| Crystal | Symmetry | Case | Functional | Remark | Result |
|---|---|---|---|---|---|
| theta-CuAl2 | I4/mcm | r2SCAN structure | PBEsol + Boltzmann transport with a constant mean free path | not checked against measurements | three-axis-averaged transverse orbital Δρ/ρ(0) at Bℓ = 100 T nm (ℓ the mean free path) 2.5 %; three-axis-averaged transverse orbital Δρ/ρ(0) at Bℓ = 1000 T nm (ℓ the mean free path) 53 %; longitudinal orbital MR ratio [ρ(B) − ρ(0)]/ρ(0) at Bℓ = 100 T nm, three-axis mean 1.9 %; longitudinal orbital MR ratio [ρ(B) − ρ(0)]/ρ(0) at Bℓ = 1000 T nm, three-axis mean 31 % |
| a-InGaZnO (In:Ga:Zn = 4:2:3) | - | O atom (neighbours Zn at 1.91 Å (which has 4 O), Zn at 1.92 Å (4 O), Zn at 2.01 Å (4 O), Zn at 2.02 Å (5 O); 2.46 Å from the defect) at interstitial H (charge 0; as H on metal; nearest metals Zn at 1.8 Å, In at 2.0 Å, Zn at 3.1 Å, In at 3.1 Å and Zn at 3.1 Å) | r2SCAN | a learned potential made the glass; the structure isn't a minimum in HSE06; this form is never the stable one in HSE06 | atomic s spin population ρ_s in the PAW sphere 0.003 electrons; spin-up minus spin-down p occupancy of the atom's PAW sphere 0.077 electrons |
| wz-AlN:Zn,Sn with 25% Zn and 25% Sn as percentages of all cation sites | - | zero stress, one Al24Zn12Sn12N48 special quasirandom structure (SQS) | LDA | - | c-axis longitudinal acoustic velocity with piezoelectric stiffening 8.02 km s⁻¹ |
| SiH4 on (010)-oriented NiSi with a mixed Ni/Si terminating layer (crystal axes chosen so that b < a < c) | - | - | r2SCAN+rVV10//rev-vdW-DF2 | the same calculation in rev-vdW-DF2 missed its lab check; some starts fell apart, so it may be short-lived | binding energy to the surface (negative if bound) -0.99 eV |
| clean AlN(10-10) surface | - | ordered monolayer of the thiol C8H18S (R-SH → RS* + H*, R = octyl, H* on a surface anion), 4.32 molecules/nm², 2 per cell | BEEF-vdW on rev-vdW-DF2 geometries | this kind of calculation missed its lab check; such changes were mostly too negative | work function shift ΔΦ on coating (vacuum-level step, excluding band bending) -0.23 eV |
| bare (0001) face of ruthenium | - | reaction Ti(NMe2)4 → C8H23N4Ti* + H* (by C-H scission; Ti(NMe2)4 = tetrakis(dimethylamido)titanium) at a full inhibitor layer of butanethiol (bound by BuSH → C4H9S* + ½ H2; 5.7 per nm²), less one molecule per cell,, in-plane cell area 1.57 nm², pressure of the gas 10 Pa | transition-state theory on r2SCAN+rVV10 | not checked against measurements; a product has no bond to the surface, and might desorb; an unconfirmed saddle; with estimated vibrations | log k_b (base 10, backward reaction, s⁻¹) at 250 °C 1.3 |
| single Ru adatom on the Mo(110) surface alloy with 25 at.% Cr in the outermost layer | - | - | transition-state theory on PBEsol | not checked against measurements; the added element's arrangement is assumed; the prefactor is assumed, and may be tenfold off | rate per path of the adatom exchange mechanism with a surface-layer atom at 25 °C 2.6e-16 s⁻¹; rate per path of the adatom exchange mechanism with a surface-layer atom at 100 °C 1.1e-10 s⁻¹; rate per path of the adatom exchange mechanism with a surface-layer atom at 250 °C 0.00026 s⁻¹; rate per path of the adatom exchange mechanism with a surface-layer atom at 400 °C 0.91 s⁻¹ |
| decomposition of adsorbed CH3CCH to adsorbed CH2CCH and adsorbed H on the silicon-terminated (10-11) face of hexagonal MoSi2 | - | - | r2SCAN+rVV10//rev-vdW-DF2 | not checked against measurements | ΔE of reaction with adsorbates at infinite separation -0.04 eV |
| Si(111) with a monolayer of H (one on each outermost Si atom) | - | etch step (*Si)SiH3 + HF(g) + H2O(g) → *SiH + H2O(g) + SiH3F(g) (HF breaking the last Si-Si back bond, with H2O as the proton's relay), simulation cell of 1.15 nm² | r2SCAN+rVV10 | its k-points omit Γ, so the gap may be too wide | E_LUMO − E_vac of the slab (after the step, any gaseous product desorbed) -3.62 eV |
| H2 interstitial in amorphous InGaZnO4 with a low mass density of 5.24 g cm⁻³ | - | averaged over sites neighbouring voids | HSE06 | a learned potential made the glass; not checked against measurements | minimum activation energy for one-step splitting of H2 into one metal-bonded H and one OH group at charge 0 0.53 eV; lowest single-hop migration barrier of H2 in charge state 0 0.91 eV |
| short-circuited metal-insulator-metal stack (metal: Al(111), insulator: wurtzite Al0.67Sc0.33N(0001)) | - | 8 cation planes thick, ordered alloy with zigzag chains of the rarer cation, fcc Al strained to fit the film, abrupt single-domain model, with 1/3 O added for each outermost cation at its top interface | TASK on r2SCAN+rVV10 geometries | not checked against measurements; an electrode reconstructed | interface-averaged electron Schottky barrier in the up-polarized state minus that in the down-polarized state -0.78 eV |
| methylated amorphous SiO2 (a model of SiOCH), with 2.8 Si-CH3 and 1.4 OH per nm² | - | reaction O-H* + RuCp2 → O-Ru(C5H5)* + CpH (RuCp2 = bis(cyclopentadienyl)ruthenium) at a full inhibitor layer of butylphosphonic acid (bound by BuPO3H2 + OH* → PC4H10O3* + H2O; 0.7 per nm²), 1.45 nm² cell, gas at 10 Pa | transition-state theory on HSE06-D3(BJ)//r2SCAN+rVV10 | not checked against measurements; one patch of a glass that a learned potential made; the slab may have a lower form; with estimated vibrations | log10[k(250 °C)/s⁻¹] for the adsorbed precursor state reacting -13.7 |
| β-gallia | C2/m | Ga-site W, gallium site having 6 oxygen neighbours, mean distance 2.00 Å, excess of spin-up over spin-down worth 1 μB at charge +2 and 2 μB at charge +1 | DD-r2SCAN | the carrier changes its orbital on the way; the host also self-traps holes; such barriers missed their lab check, and real ones can be far lower | E_b (Marcus), hole capture, q = +1 1.36 eV |
| baddeleyite-type hafnium dioxide | - | Hf-site Hg, ground-state configuration in each charge state | DD-r2SCAN | not checked against measurements | algebraically smallest eigenvalue of P_ij, the elastic dipole tensor, in the 0 charge state (positive if the crystal expands) 6.2 eV; second-largest principal component of the elastic dipole tensor for charge state 0 (positive if the defect expands the lattice) 15.5 eV; maximum eigenvalue of the elastic dipole tensor P_ij for q = 0 (positive = expansive) 18.7 eV |
| Gd-substituted polar orthorhombic ZrO2 with Gd on 6.25% of cation sites and 1.56% of the O sites vacant to compensate it | - | lattice-matched to the polar phase's (001) plane under +2% biaxial strain, own minimum-energy orientation, cation disorder from a single Zr30Gd2O63 SQS | HSE06 on r2SCAN+rVV10 geometries | not checked against measurements | energy relative to the polar orthorhombic Pca2_1 film -14.7 meV per formula unit |
| trigonal Te | P3121 | Sn on Te's site | r2SCAN+rVV10 | - | unpaired electron count at charge -1 1; unpaired electron count at charge -2 0.0; local magnetic moment on the Sn atom in charge state -1, within its PAW sphere 0.07 μ_B |